1. aqueous etch step in which water breaks the Ge-O bond of Ge(OH)F2-OSiH3 (cluster model for SiGe oxide), in neat water with 3 additional explicit waters, associative route: r²SCAN-D4/SMD//B3LYP-D4 (remark: this method missed its lab check) Gibbs energy change from the separated reactants to the fifth transition state (Ge–O bond rupture) at 25 °C 5.3 kJ/mol, ΔG of the product complex vs. separated reactants (25 °C) -13.5 kJ/mol
2. combined attack of H3PO4(aq) and H3O⁺(aq) that cleaves the Si–N bond in silicon nitride modeled as the cluster Si(NH2)2F-N(SiH3)2, with 3 extra water molecules treated explicitly, 1 mol L⁻¹ preassembled etchant, via an associative pathway: PBE0-D3(BJ)/SMD//B3LYP-D4 (remark: this method missed its lab check) ΔG‡ of TS5 measured from the separated reactants (2 H transfers, 25 °C) -59.8 kJ/mol, relative Gibbs energy of intermediate 5 (adduct, 25 °C, separated reactants = 0) -89.0 kJ/mol, ΔG(isolated reactants → TS6) at 25 °C with the Si-N bond breaking in TS6 -68.2 kJ/mol, ΔG of the product complex vs. separated reactants (25 °C) -96.1 kJ/mol
3. cleavage of the Si–O bond by aqueous OH⁻ in the SiF3-OSiH3 cluster model of SiO2, plus 6 explicit H2O, etchant conc. 1 M, proceeding associatively: r²SCAN-D4/SMD//B3LYP-D4 (remark: this method missed its lab check) Gibbs energy change from the separated reactants to the fifth transition state (Si–O bond rupture) at 25 °C -31.8 kJ/mol, ΔG of the product complex vs. separated reactants (25 °C) -63.1 kJ/mol